With GAM, we obtain for SnGeO4 in I4_1md (remark: doubtful: it includes the strain energy of another functional's geometry) an E_mix (ref. GeO2 and SnO2, both P42/mnm) of 43.42 meV/atom.
With PET-OMAD-S+D3(BJ) (machine-learned potential), we obtain for SnGe3O8 in Immm an E_mix (ref. GeO2 and SnO2, both P42/mnm) of 37.23 meV/atom.